Calculations on the reaction Ru(cymene)* + O* → Ru(cyclo[C(CH(CH3)2)CHCHC(CH2)CHCH])* + OH* on Ru(0001) (cymene: p-cymene) with rev-vdW-DF2 (remark: this method missed its lab check; no saddle, and the path may rise further) yield a maximum energy along the proposed reaction path, relative to the separately adsorbed reactants of 1.47 eV.